At the r2SCAN meta-GGA level, Ag24F8OS7 [No. 146] shows a hole effective mass in the heaviest direction of 2.12 m_e, a separation ΔE between the top valence band and the next lower band at the hole band edge of 0.22 eV, a smallest separation ΔE_min to the next band for near-edge hole states of 0.00 eV and a depth of the highest opposite-spin valence state below the valence band maximum of 0.00 eV. At the r²SCAN+rVV10 level, ordered CdTe0.25Se0.75 [No. 25] shows a hole effective mass in the heaviest direction of 44.94 m_e, a separation ΔE between the top valence band and the next lower band at the hole band edge of 0.16 eV, a smallest separation ΔE_min to the next band for near-edge hole states of 0.08 eV and a depth of the highest opposite-spin valence state below the valence band maximum of 0.00 eV. According to r2SCAN meta-GGA, α-PbO2-type germanium(IV) oxide has a hole effective mass in the heaviest direction of 12.72 m_e, a separation ΔE between the top valence band and the next lower band at the hole band edge of 0.15 eV, a smallest separation ΔE_min to the next band for near-edge hole states of 0.00 eV and a depth of the highest opposite-spin valence state below the valence band maximum of 0.00 eV. At the r²SCAN+rVV10 level, Tl2HgSiSe4 [I-42m] shows a hole effective mass in the heaviest direction of 3.99 m_e, a separation ΔE between the top valence band and the next lower band at the hole band edge of 0.68 eV, a smallest separation ΔE_min to the next band for near-edge hole states of 0.47 eV and a depth of the highest opposite-spin valence state below the valence band maximum of 0.00 eV. According to r2SCAN meta-GGA, ordered Mg0.8Hg0.2S [No. 160] (remark: or more) has a hole effective mass in the heaviest direction of 50 m_e. According to r2SCAN meta-GGA, Cl2F2HgRb2 [No. 139] (remark: or more) has a hole effective mass in the heaviest direction of 50 m_e.